Calculated properties

formula	space group	system	functional	remark	result
GaInZnO4	R3m, No. 160	Zn-site Fe, ordered model, q = +1, spin moment 5 μB, without phonon-carrier scattering, n_def = 1×10²⁰ cm⁻³	HSE06 (partly with r2SCAN force constants) + T-matrix and Boltzmann transport	the same calculation in r2SCAN missed its lab check on dopants that give free carriers; leaves out scattering by the defect's spin or reorientation; the real, disordered material conducts heat much less well	mean inverse phonon lifetime at 1.5 THz from the defect mass difference alone 0.011 ns⁻¹
wurtzite ZnO	P63mc	Pb on Zn's site, neutral, 1e20 defects/cm³	r2SCAN + T-matrix and Boltzmann transport	this method missed its lab check	mean inverse phonon lifetime at 1.5 THz from the defect mass difference alone 13 ns⁻¹; mean inverse phonon lifetime at 2 THz from the defect mass difference alone 100 ns⁻¹; mean inverse phonon lifetime at 3 THz from the defect mass difference alone 29 ns⁻¹; mean inverse phonon lifetime at 4 THz from the defect mass difference alone 27 ns⁻¹
β-Ga2O3	-	Ga-site Nb, octahedrally coordinated Ga site, +1 charge state, 1 unpaired electron, free-carrier scattering excluded, defect density 1×10²⁰ /cm³	HSE06 (partly with r2SCAN force constants) + T-matrix and Boltzmann transport	the same calculation in r2SCAN missed its lab check on dopants that give free carriers; leaves out scattering by the defect's spin or reorientation; the longest shear waves are probably too slow	mean inverse phonon lifetime at 1 THz from the defect mass difference alone 0.0091 ns⁻¹
wurtzite InN	P63mc	Y on In's site, neutral, 1e20 defects/cm³	r2SCAN + T-matrix and Boltzmann transport	this method missed its lab check	mean inverse phonon lifetime at 0.5 THz from the defect mass difference alone 0.0010 ns⁻¹; mean inverse phonon lifetime at 1 THz from the defect mass difference alone 0.017 ns⁻¹; mean inverse phonon lifetime at 1.5 THz from the defect mass difference alone 0.089 ns⁻¹; mean inverse phonon lifetime at 2 THz from the defect mass difference alone 0.32 ns⁻¹; mean inverse phonon lifetime at 3 THz from the defect mass difference alone 3.8 ns⁻¹; mean inverse phonon lifetime at 4 THz from the defect mass difference alone 7.1 ns⁻¹